Simulation summary

r2SCAN on r2SCAN+rVV10 geometries run on clean rutile TiO2(110) surface, surface O atom (bonded to 2 Ti; level with the surface's top heavy atom; one of 6 alike) finished: Bader charge on O in the ground state = -1.02 e, atoms-in-molecules (AIM) charge on O with the core vacancy present and its charge counted = -0.67 e
r2SCAN on r2SCAN+rVV10 geometries run on a-SiO2 (4.1 OH/nm²), surface O atom (bonded to 2 Si, and to Al of the adsorbate; 1.0 Å below the adsorbate-free surface's top heavy atom) beside intact adsorbed AlMe2(OiPr), adsorption density 0.69 nm⁻² (remark: one small patch, and a learned potential made the glass; the surface is metastable, as it has a lower form; at best metastable, as a reacted form is lower) finished: Bader charge on O in the ground state = -1.64 e, atoms-in-molecules (AIM) charge on O with the core vacancy present and its charge counted = -0.95 e
r2SCAN run on wurtzite ZnO (space group P63mc), Au on Zn's site, charge -1, atom: O with 3 Zn at 1.90 to 1.91 Å, 2.7 Å from the defect finished: ground-state Bader charge of O = -1.25 e, Δq_Bader(O) relative to the pristine bulk = 0.02 e
r2SCAN run on ZnGaInO4 (space group P2/m, No. 10), Sn substituting for In neighboring an In vacancy, Ga and Zn ordered in rows, charge -2, on the In site with 6 O at 2.15 to 2.21 Å and the In site with 6 O at 2.17 to 2.23 Å, atom: O with 1 Zn at 1.88 Å and 2 In at 2.06 Å, 2.4 Å from the defect finished: ground-state Bader charge of O = -1.26 e, Δq_Bader(O) relative to the pristine bulk = 0.02 e
r2SCAN on r2SCAN+rVV10 geometries run on bare, unpassivated (0001) surface of the α polymorph of Al2O3, O atom (in C2H7OSi; bonded to H and Si, and to Al of the surface) of reacted SiMe3(OH) (split into C2H7OSi (on Al and O) and CH3 (on Al)), adsorption density 0.73 nm⁻² (remark: other products may be lower) finished: Bader charge on O in the ground state = -1.49 e, atoms-in-molecules (AIM) charge on O with the core vacancy present and its charge counted = -0.90 e, adsorbate Bader electron gain in the core-hole state (overstates charge transfer) = 0.14
r2SCAN run on monoclinic HfO2, F substituting for O neighboring a Hf vacancy, charge -3, on the O site with 3 Hf at 2.04 to 2.14 Å, atom: O with 2 Hf at 1.92 to 1.98 Å, 2.2 Å from the defect finished: ground-state Bader charge of O = -1.20 e, Δq_Bader(O) relative to the pristine bulk = 0.09 e
r2SCAN on r2SCAN+rVV10 geometries run on amorphous Si2N2O with 1.7 NH2, 3.4 OH and 3.4 NH per nm², O atom (in C2H4O; bonded to C, and to Si of the surface) of reacted MeCHO (turned into C2H6NO (with NH2 from the slab, on Si)), adsorption density 0.85 nm⁻² (remark: one small patch, and a learned potential made the glass; the surface is metastable, as it has a lower form; other products may be lower) finished: Bader charge on O in the ground state = -1.42 e, atoms-in-molecules (AIM) charge on O with the core vacancy present and its charge counted = -0.80 e, adsorbate Bader electron gain in the core-hole state (overstates charge transfer) = 0.29
r2SCAN run on monoclinic ZrO2 (space group P21/c), Ga on Zr's site next to a vacancy of O, charge -1, on the O site with 3 Zr at 2.05 to 2.16 Å finished: Bader partial charge q on one oxygen atom lying 2.9 Å from the defect center = -1.31 e, Bader charge on a single O atom at 3.0 Å from the defect centre, the lower of 2 distinct values there = -1.39 e, Bader charge on a single O atom at 3.0 Å from the defect centre, the higher of 2 distinct values there = -1.31 e, mean Bader charge on 2 O atoms at 3.1 Å from the defect centre = -1.35 e, Bader partial charge q on one oxygen atom lying 3.6 Å from the defect center = -1.36 e, Bader partial charge q on one oxygen atom lying 3.7 Å from the defect center = -1.31 e
r2SCAN on r2SCAN+rVV10 geometries run on bare Ru(0001) surface, O atom (bonded to C, and to Ru of the surface) of intact adsorbed tBuCOOH, adsorption density 0.99 nm⁻² finished: Bader charge on O in the ground state = -1.20 e, atoms-in-molecules (AIM) charge on O with the core vacancy present and its charge counted = -0.74 e, adsorbate Bader electron gain in the core-hole state (overstates charge transfer) = 0.54
r2SCAN run on bixbyite In2O3 (space group Ia-3, No. 206), interstitial H neighboring interstitial O, charge +1, atom: O with 1 O at 1.49 Å and 3 In at 2.16 to 2.25 Å, bonded to the defect's own O finished: ground-state Bader charge of O = -0.72 e, Δq_Bader(O) relative to the pristine bulk = 0.57 e
r2SCAN on r2SCAN+rVV10 geometries run on bare C54-TiSi2(001), O atom (in CO; bonded to C) of reacted CoCp(CO)2 (split into C5H5Co (on Si and Ti), CO (on Ti) and CO (on Si and Ti)), coverage 0.64 per nm² (remark: the thin slab distorts; the surface is metastable, as it has a lower form; other products may be lower) finished: Bader charge on O in the ground state = -1.17 e, atoms-in-molecules (AIM) charge on O with the core vacancy present and its charge counted = -0.75 e, adsorbate Bader electron gain in the core-hole state (overstates charge transfer) = 1.01
r2SCAN run on ordered Hf0.5Zr0.5O2 (space group Pc, No. 7), O vacancy neighboring interstitial H, polar orthorhombic phase, Hf and Zr in alternate (001) planes, charge -3, on the O site with 2 Zr at 2.04 to 2.16 Å and 1 Hf at 2.13 Å, atom: O with 2 Hf at 2.05 to 2.14 Å and 2 Zr at 2.05 to 2.85 Å, 4.0 Å from the defect finished: ground-state Bader charge of O = -1.30 e, Δq_Bader(O) relative to the pristine bulk = 0.04 e
r2SCAN on r2SCAN+rVV10 geometries run on pristine p(2×2)-reconstructed Si(100) with buckled dimers, O atom (in C5MoO5; bonded to C; O-C 1.15 Å; one of 3 alike) of reacted Mo(CO)6 (split into C5MoO5 (on Si) and CO (on Si)), adsorption density 0.85 nm⁻² (remark: other products may be lower) finished: Bader charge on O in the ground state = -1.17 e, atoms-in-molecules (AIM) charge on O with the core vacancy present and its charge counted = -0.71 e, adsorbate Bader electron gain in the core-hole state (overstates charge transfer) = 0.29, spread of initial-state O 1s binding-energy shifts over like sites (maximum minus minimum) = 0.33 eV
r2SCAN run on beta-Ga2O3 (space group C2/m), Au on Ga's site, charge 0, on the Ga site with 6 O at 1.94 to 2.07 Å, atom: O with 2 Ga at 1.86 to 1.98 Å and 1 Au at 2.02 Å, 2.0 Å from the defect finished: ground-state Bader charge of O = -1.11 e, Δq_Bader(O) relative to the pristine bulk = 0.19 e
r2SCAN run on zinc-blende GaAs, O substituting for As neighboring Si substituting for As, charge 0, atom: O with 3 Ga at 2.02 Å, part of the defect finished: ground-state Bader charge of O = -1.17 e